compound; space group; theory; volume [Å³ per atom]
Ba2SrI6; P-62m, no. 189; PET-OMat-S (machine-learned potential); 41.7